Formula, Symmetry, System, Theory, Result, observed
ruthenium disulfide (RuS2), "Pbca, no. 61", -, HSE, computed E_gap 2.1 eV, "RuS2 (laurite, Pa-3): band gap = 1.4 eV (approximate value)"
Sc3H2S2, "R-3m, no. 166", -, r²SCAN, modulus of elasticity in shear 72 GPa; Young's modulus (Y) 176 GPa, -
Na2Hg7, "R-3m, no. 166", no spin, r²SCAN, density ρ 10.79 g/cm3; cohesive energy Ec 0.78 eV/atom; density of states at the Fermi level 0.359 per eV per atom, -
Hf3TaPbBi3, R3, -, r²SCAN, modulus of elasticity in shear 44 GPa; Young's modulus (Y) 117 GPa, -
AgInP4S6, "P3, no. 143", -, r²SCAN, density ρ 2.84 g/cm3; energy above the convex hull of competing phases 31 meV atom⁻¹; cohesive energy Ec 3.38 eV/atom, -
ordered GeSe0.5S0.5, "P21/m, no. 11", -, "HSE06 with spin-orbit coupling where it matters, over all directions", conduction-band effective mass 0.48 m0, -
Th2SBr2, "R-3m, no. 166", -, r2SCAN+rVV10, average volume per atom 28 Å^3/atom, -
ScCoB4, "Cmmm, no. 65", spin-orbit: if heavy, r²SCAN, "r2SCAN resistivity of a square wire of width 8 nm at 300 K, including any spin-orbit correction 30.1 uOhm cm", -